r²SCAN gives a molybdenum dopant on a tungsten site next to a chlorine dopant on a sulfur site in tungstenite (WS2) (space group P6_3/mmc, hexagonal) (2H polytype, at the measured lattice, charge +1, atom: Mo with 5 S at 2.39 to 2.40 Å and 1 Cl at 2.46 Å, part of the defect) a Mo Bader charge q (ground state) of 1.21 e. PBEsol gives the band of the rock of NH2 bonded to Si (one mode per cell) at the reacting site after the step N-H* + SiMe3(NMe2) → N-SiMe3* + HNMe2 on NH2/NH-terminated β-Si3N4(10-10) (4.5 NH2 nm⁻², 4.5 NH nm⁻²) (simulation cell of 1.3 nm²) (remark: such values missed their lab check in r2SCAN+rVV10; the product may have lower forms) a wave number (harmonic) of 921 1/cm.